Compound  Space group  Functional  Remark  Result
LiZnPS₄  I4̄, no. 82  r2SCAN  -  formation energy from the elements -0.8 eV per atom
Ge: germanium with 2 C and 1 N added, and 4 Ge removed, in charge state −1, structure fd7cac  -  r2SCAN  -  E − E_start -0.63 eV
LaGeTe  I4/mmm, no. 139  r2SCAN+rVV10  -  formation energy from the elements -1.1 eV per atom
Ce₂CoGe  Pmmn, no. 59  r2SCAN  the magnetic order is undecided  maximum on-site magnetic moment 1.03 Bohr magnetons; Js 0.16 T; abs(P(EF)) 32 %; energy of the lowest non-ferromagnetic order relative to the ferromagnetic state 2 meV per magnetic atom